First-principles data

1. gaseous RhCp(CO)(PMe3), name: carbonyl(cyclopentadienyl)(trimethylphosphine)rhodium: B2GP-PLYP-D3(BJ)//ωB97X-D3(BJ) (remark: not checked against measurements) vertical ionization energy 6.76 eV, adiabatic ionization energy 6.53 eV
2. gaseous InH2(OMe), name: dihydrido(methoxo)indium: r²SCAN-D4//ωB97X-D3(BJ) (remark: not checked against measurements) vertical ionization energy 9.44 eV, adiabatic ionization energy 8.59 eV, vertical electron affinity 0.25 eV, adiabatic electron affinity 0.81 eV, anion vertical detachment energy 1.57 eV
3. gaseous SnCl4(py), name: tetrachloro(pyridine)tin: B2GP-PLYP-D3(BJ)//ωB97X-D3(BJ) (remark: not checked against measurements) vertical ionization energy 10.53 eV, vertical electron affinity 0.56 eV, adiabatic electron affinity 2.03 eV, anion vertical detachment energy 3.18 eV
4. gaseous MnH2, name: manganese dihydride: B2GP-PLYP-D3(BJ)//ωB97X-D3(BJ) (remark: not checked against measurements) vertical ionization energy 9.69 eV, adiabatic ionization energy (the cation is rearranged) 8.26 eV
5. gaseous CoF2(OH), name: difluoro(hydroxo)cobalt: r²SCAN-D4//ωB97X-D3(BJ) (remark: not checked against measurements) vertical ionization energy 11.32 eV, vertical electron affinity 2.26 eV, adiabatic electron affinity 2.65 eV, anion vertical detachment energy 3.16 eV
6. gaseous LaI2, name: lanthanum diiodide: ωB97M-V//ωB97X-D3(BJ) vertical ionization energy 5.86 eV
7. gaseous ZnMe(SH), name: methyl(sulfanyl)zinc: CCSD(T)//ωB97X-D3(BJ) (remark: not checked against measurements) vertical ionization energy 9.52 eV, adiabatic ionization energy 9.37 eV, adiabatic electron affinity 0.01 eV, anion vertical detachment energy 0.92 eV
8. gaseous TiCpBr, name: bromo(cyclopentadienyl)titanium: B2GP-PLYP-D3(BJ)//ωB97X-D3(BJ) (remark: not checked against measurements) vertical ionization energy 6.81 eV, adiabatic ionization energy 6.75 eV, vertical electron affinity 0.52 eV
9. gaseous InMe2(NHtBu), name: (tert-butylamido)dimethylindium: r²SCAN-D4//ωB97X-D3(BJ) (remark: not checked against measurements) vertical ionization energy 7.65 eV, adiabatic ionization energy 6.99 eV, adiabatic electron affinity 0.43 eV, anion vertical detachment energy 1.06 eV
10. gaseous RuH2(CO), name: carbonyldihydridoruthenium: r²SCAN-D4//ωB97X-D3(BJ) (remark: not checked against measurements) vertical ionization energy 8.61 eV, vertical electron affinity 0.61 eV, adiabatic electron affinity 1.03 eV, anion vertical detachment energy 2.40 eV
11. gaseous Ta(NtBu)(NH2), name: amido(tert-butylimido)tantalum: ωB97M-V//ωB97X-D3(BJ) (remark: not checked against measurements) vertical ionization energy 6.48 eV, adiabatic ionization energy 6.39 eV, vertical electron affinity 0.48 eV, adiabatic electron affinity 0.82 eV
12. gaseous AlCl2(StBu), name: (tert-butanethiolato)dichloroaluminium: r²SCAN-D4//ωB97X-D3(BJ) (remark: not checked against measurements) vertical ionization energy 9.25 eV, adiabatic ionization energy 8.75 eV, adiabatic electron affinity 1.16 eV, anion vertical detachment energy 2.27 eV